At the PBEsol+SOC level, the tantalum tungsten molybdenum phosphide TaW2MoP4 [P-6m2] (remark: doubtful: it includes the strain energy of another functional's geometry) shows a formation energy of -0.67 eV/atom.
At the HSE06+D3(BJ) level, LaCl2I [R-3m] shows a bulk modulus of 32 GPa.